| formula | case | functional | remark | result |
|---|---|---|---|---|
| the reaction Rh(CH2CHCHCH2)(Cp)* → Rh(cyclo[CCHCHCHCH])(CH2CHCHCH2)* + H* on Rh(111) | - | rev-vdW-DF2 | this method missed its lab check | activation barrier from the adsorbed reactant 0.54 eV; energy of the transition state relative to the gas-phase reactant -2.30 eV |
| wz-Al0.75Sc0.25N with a cation-site Ga concentration of 8.33% | single-domain (0001) epitaxial film, -1% biaxial strain, alloy modeled by one Al32Sc12Ga4N48 SQS | r2SCAN+rVV10 | not checked against measurements | elastic constant C11 340 GPa; elastic constant C12 157 GPa; elastic constant C13 131 GPa; elastic constant C33 281 GPa; elastic constant C44 96 GPa |
| gas-phase dissociative electron attachment e⁻ + CuCp(PF3) → CuCp + PF3⁻ | - | r2SCAN-D4//ωB97X-D3(BJ) | not checked against measurements | thermochemical threshold energy at 0 K 2.56 eV |
| amorphous In-Ga-Zn oxide (In:Ga:Zn = 1:3:2) | O atom (bonded to 2 Ga and 1 Zn; 2.44 Å from the defect) at interstitial H (charge +1; as a hydroxyl; nearest metals Ga at 2.4 Å, Zn at 2.5 Å, Zn at 2.8 Å, Zn at 2.9 Å and Zn at 2.9 Å) | HSE06 on r2SCAN geometries | such values missed their lab check; a learned potential made the glass | quadrupole coupling C_Q of ¹⁷O 5.48 MHz |